First-principles data

Q: What does transition-state theory on rev-vdW-DF2//r²SCAN+rVV10 give for the reaction RuO4 → RuO3(Cl)* + O* (insertion of its Ru=O into the surface's bond to Cl, with what it took from the surface in brackets, in which further bonds part too) on Cu(100), with half a layer of Cl in fourfold hollows (c(2×2)) (1.01 nm² cell, gas at 10 Pa) (remark: this method missed its lab check on sticking probabilities; a higher saddle may lie on the way; other bonds change too; the product can fall back, so it assumes a further step that takes 1 s; the saddle may be that of another motion)?
A: The log10 of the net rate per site in s⁻¹, ignoring competing reactions (150 °C) is -13.7, the log10 of the net rate per site in s⁻¹, ignoring competing reactions (250 °C) is -12.8, the log10 of the net rate per site in s⁻¹, ignoring competing reactions (350 °C) is -12.7 and the log10 of the net rate per site in s⁻¹, ignoring competing reactions (450 °C) is -12.7.

Q: What does transition-state theory on rev-vdW-DF2//r²SCAN+rVV10 give for the reaction [C4H9S]* + TiBr4 → Br* + [C4H9S]TiBr3 at a full inhibitor layer of butanethiol (bound by BuSH → C4H9S* + ½ H2; 5.7 per nm²), less one molecule per cell, on bare Ru(0001) (1.57 nm² cell, gas at 10 Pa) (remark: not checked against measurements; from a constrained structure, not a true saddle; the adsorbed precursor is ionized, so this holds only at about one per cell; the products lie above the transition state; the separated products may be too high; the top may be a constrained point on the way into the layer; with estimated vibrations)?
A: The log10 of the net rate per site in s⁻¹, ignoring competing reactions (250 °C) is -2.8, the log10 of the net rate per site in s⁻¹, ignoring competing reactions (400 °C) is -2.0 and the log10 of the net rate per site in s⁻¹, ignoring competing reactions (550 °C) is -1.7.

Task: estimate the transition-state theory on ωB97M-V//r²SCAN+rVV10 result for the reaction O-H* + Ir(MeCp)(chd) → O-Ir(MeCp)(chd·H)* (Ir(MeCp)(chd) = (1,3-cyclohexadiene)(methylcyclopentadienyl)iridium) on amorphous SiO2 surface bearing 4.1 OH groups per nm² (1.45 nm² cell, gas at 10 Pa) (remark: r2SCAN+rVV10 missed its lab check on sticking probabilities; one patch of a glass that a learned potential made; the product can fall back, so it assumes a further step that takes 1 s; the saddle may be that of another motion; the slab has a lower form; with estimated vibrations).
Answer: log10 of the net rate per site in s⁻¹, ignoring competing reactions (150 °C) -4.2, log10 of the net rate per site in s⁻¹, ignoring competing reactions (250 °C) -6.3, log10 of the net rate per site in s⁻¹, ignoring competing reactions (350 °C) -7.8 and log10 of the net rate per site in s⁻¹, ignoring competing reactions (450 °C) -8.8

Task: estimate the transition-state theory on optB88-vdW//r²SCAN+rVV10 result for the reaction HfCl4 → HfCl3* + Cl* at a full inhibitor layer of butanethiol (bound by BuSH → C4H9S* + ½ H2; 6.5 per nm²), less one molecule per cell, on bare NiAl(110) (0.92 nm² cell, gas at 10 Pa) (remark: not checked against measurements; the product can fall back, so it assumes a further step that takes 1 s; the reference layer relaxed to a lower form; with estimated vibrations).
Answer: log10 of the net rate per site in s⁻¹, ignoring competing reactions (150 °C) -15.0, log10 of the net rate per site in s⁻¹, ignoring competing reactions (250 °C) -12.6 and log10 of the net rate per site in s⁻¹, ignoring competing reactions (350 °C) -12.5

Task: estimate the transition-state theory on optB88-vdW//r²SCAN+rVV10 result for the reaction [C2H3O2]* + Hf(NO3)4 → NO3* + [C2H3O2]Hf(NO3)3* at a full inhibitor layer of acetic acid (bound by AcOH + OH* → C2H3O2* + H2O; 6.7 per nm²), less one molecule per cell, on amorphous HfO2 surface bearing 6.7 OH groups per nm² (1.19 nm² cell, gas at 10 Pa) (remark: not checked against measurements; from a constrained structure, not a true saddle; one patch of a glass that a learned potential made; the product can fall back, so it assumes a further step that takes 1 s; with estimated vibrations).
Answer: log10 of the net rate per site in s⁻¹, ignoring competing reactions (150 °C) -11.0, log10 of the net rate per site in s⁻¹, ignoring competing reactions (250 °C) -10.4 and log10 of the net rate per site in s⁻¹, ignoring competing reactions (350 °C) -11.3

Task: estimate the transition-state theory on optB88-vdW//r²SCAN+rVV10 result for the reaction [C8H17S]* + Ru(tmm)(CO)3 → [C8H17S]Ru(tmm)(CO)2* + CO (Ru(tmm)(CO)3 = tricarbonyl(trimethylenemethane)ruthenium) at a full inhibitor layer of 1-octanethiol (bound by OctSH → C8H17S* + ½ H2; 5.6 per nm²), less one molecule per cell, on bare TiN(100) (1.78 nm² cell, gas at 10 Pa) (remark: not checked against measurements; from a constrained structure, not a true saddle; its electronic state is in doubt; the final products' energy is unknown; the reference layer relaxed to a lower form; with estimated vibrations).
Answer: log10 of the net rate per site in s⁻¹, ignoring competing reactions (150 °C) -35.7, log10 of the net rate per site in s⁻¹, ignoring competing reactions (250 °C) -29.4 and log10 of the net rate per site in s⁻¹, ignoring competing reactions (350 °C) -25.0

Task: estimate the transition-state theory on r²SCAN+rVV10 result for the reaction MoO2Br2 → MoO2Br* + Br* at a full inhibitor layer of bis(dimethylamino)dimethylsilane (bound by SiMe2(NMe2)2 → SiC4H12N* + C2H6N*; 1.3 per nm²), less one molecule per cell, on bare W(110) (1.48 nm² cell, gas at 10 Pa) (remark: not checked against measurements; an unconfirmed saddle; other bonds change too; with estimated vibrations).
Answer: log10 of the net rate per site in s⁻¹, ignoring competing reactions (250 °C) 4.1, log10 of the net rate per site in s⁻¹, ignoring competing reactions (400 °C) 4.1 and log10 of the net rate per site in s⁻¹, ignoring competing reactions (550 °C) 3.9

Q: What does transition-state theory on ωB97M-V//r²SCAN+rVV10 give for the reaction O-H* + Ru(EtCp)(NC4H4) → O-Ru(NC4H4)* + EtCpH (Ru(EtCp)(NC4H4) = (ethylcyclopentadienyl)(pyrrolyl)ruthenium) on amorphous Ta2O5 surface bearing 4.7 OH groups per nm² (1.27 nm² cell, gas at 10 Pa) (remark: r2SCAN+rVV10 missed its lab check on sticking probabilities; one patch of a glass that a learned potential made; the slab has a lower form)?
A: The log10 of the net rate per site in s⁻¹, ignoring competing reactions (150 °C) is -20.3, the log10 of the net rate per site in s⁻¹, ignoring competing reactions (250 °C) is -13.0, the log10 of the net rate per site in s⁻¹, ignoring competing reactions (350 °C) is -8.2 and the log10 of the net rate per site in s⁻¹, ignoring competing reactions (450 °C) is -5.9.